| formula | symmetry | case | functional | remark | result |
|---|---|---|---|---|---|
| orthorhombic PbSe | #63 | n-type carriers | r²SCAN+SOC | The undoped crystal's own electrons and holes change the coefficient by 10 μV/K or more up to 10¹⁹ per cm³ at 900 K, and the second set's often at heavier doping and lower temperature too. Those values hang on the gap, and on giving electrons and holes the same relaxation time. r2SCAN usually makes a gap too narrow. HSE06 gives these bands a gap of 0.88 eV | maximum S²σ/τ at room temperature for abs(S) ≥ 100 μV/K 18 ×10¹⁰ W/(m K² s) |
| tetragonal Sr2RhTaO6 | #87 | holes in the valence band | r²SCAN+SOC | The undoped crystal's own electrons and holes change the coefficient by 10 μV/K or more up to 10¹⁸ per cm³ at 900 K, and the second set's often at heavier doping and lower temperature too. Those values hang on the gap, and on giving electrons and holes the same relaxation time. r2SCAN usually makes a gap too narrow. HSE06 gives these bands a gap of 2.99 eV | (PF/τ)_max (300 K) 22 ×10¹⁰ W/(m K² s); (PF/τ)_max (600 K) 45 ×10¹⁰ W/(m K² s); (PF/τ)_max (900 K) 59 ×10¹⁰ W/(m K² s) |
| delafossite AgInO2 | - | n-type carriers | r²SCAN+SOC | The undoped crystal's own electrons and holes change the coefficient by 10 μV/K or more up to 10¹⁹ per cm³ at 900 K, and the second set's often at heavier doping and lower temperature too. Those values hang on the gap, and on giving electrons and holes the same relaxation time. r2SCAN usually makes a gap too narrow. HSE06 gives these bands a gap of 1.61 eV | (PF/τ)_max (300 K) 2.4 ×10¹⁰ W/(m K² s); (PF/τ)_max (600 K) 6.6 ×10¹⁰ W/(m K² s); (PF/τ)_max (900 K) 12 ×10¹⁰ W/(m K² s) |
| monoclinic AgBiO2 | #11 | n-type carriers | HSE06+SOC | - | (PF/τ)_max (300 K) 3.6 ×10¹⁰ W/(m K² s); (PF/τ)_max (600 K) 13 ×10¹⁰ W/(m K² s); (PF/τ)_max (900 K) 27 ×10¹⁰ W/(m K² s) |
| rhombohedral LaOF | #166 | holes in the valence band | HSE06+SOC | - | (PF/τ)_max (300 K) 17 ×10¹⁰ W/(m K² s); (PF/τ)_max (600 K) 33 ×10¹⁰ W/(m K² s); (PF/τ)_max (900 K) 42 ×10¹⁰ W/(m K² s) |
| orthorhombic DySBr | #59 | holes in the valence band | HSE06 | - | (PF/τ)_max (300 K) 8.5 ×10¹⁰ W/(m K² s); (PF/τ)_max (600 K) 20 ×10¹⁰ W/(m K² s); (PF/τ)_max (900 K) 39 ×10¹⁰ W/(m K² s) |
| triclinic TeSe3O | #1 | n-type carriers | r²SCAN+SOC | The undoped crystal's own electrons and holes change the coefficient by 10 μV/K or more up to 10¹⁸ per cm³ at 900 K, and the second set's often at heavier doping and lower temperature too. Those values hang on the gap, and on giving electrons and holes the same relaxation time. r2SCAN usually makes a gap too narrow. HSE06 gives these bands a gap of 1.70 eV | (PF/τ)_max (300 K) 9.4 ×10¹⁰ W/(m K² s); (PF/τ)_max (600 K) 18 ×10¹⁰ W/(m K² s); (PF/τ)_max (900 K) 21 ×10¹⁰ W/(m K² s) |
| monoclinic Ca2ScTaO6 | #14 | n-type carriers | HSE06+SOC | - | (PF/τ)_max (300 K) 16 ×10¹⁰ W/(m K² s); (PF/τ)_max (600 K) 43 ×10¹⁰ W/(m K² s); (PF/τ)_max (900 K) 68 ×10¹⁰ W/(m K² s) |